LDA gives Ti8Al4CN3 (P-3m1) (-3% uniaxial strain along [1-100]) a density of states within about 0.4 eV of the Fermi energy of 0.438 states/eV per atom.
LDA gives cubic Au$_{3}$SbO$_{4}$ (P$\bar{4}$3n, cubic) a density of states within about 0.4 eV of the Fermi energy of 0.505 states/eV per atom.
PBEsol predicts that Cu2ZnSnS4 (Ama2) has a density of states within about 0.4 eV of the Fermi energy of 0.304 states/eV per atom.
r2SCAN gives tetragonal SnPtS$_{4}$ (I4$_{1}$md, tetragonal) a density of states within about 0.4 eV of the Fermi energy of 0.511 states/eV per atom.
WC gives cubic LaAg$_{7}$O$_{12}$ (Im$\bar{3}$, cubic) a density of states within about 0.4 eV of the Fermi energy of 0.359 states/eV per atom.
HSE06 predicts that triclinic Sc$_{4}$CSeS$_{2}$ (P$\bar{1}$, triclinic) (-2.4% biaxial strain in the (001) plane) has a density of states within about 0.4 eV of the Fermi energy of 0.241 states/eV per atom, a strain energy per atom of 14.40 meV per atom and a half-trace of the in-plane stress tensor (compression negative) of -5.843 GPa.
r2SCAN predicts that Au9Zn2 (C2/m) has a density of states within about 0.4 eV of the Fermi energy of 0.266 states/eV per atom.
r2SCAN gives TaMoFe4 (P-3m1) a density of states within about 0.4 eV of the Fermi energy of 0.863 states/eV per atom, a spin polarisation of the electronic states near the Fermi level of 8.01 % and a maximum local spin moment of 2.711 μ_B.
HLE17 predicts that TaWS2Se2 (P-3m1) has a density of states within about 0.4 eV of the Fermi energy of 0.375 states/eV per atom.
r2SCAN predicts that monoclinic MgAu$_{2}$SiS$_{2}$TeSe (Cc, monoclinic) has a density of states within about 0.4 eV of the Fermi energy of 0.276 states/eV per atom.
PBEsol predicts that rhombohedral Au$_{3}$CuSn$_{3}$ (R$\bar{3}$, rhombohedral) has a density of states within about 0.4 eV of the Fermi energy of 0.339 states/eV per atom.
BEEF-vdW predicts that rhombohedral Ti$_{7}$Ni$_{6}$ (R$\bar{3}$m, rhombohedral) (+1.5% biaxial strain in the (0001) plane) has a density of states within about 0.4 eV of the Fermi energy of 1.285 states/eV per atom.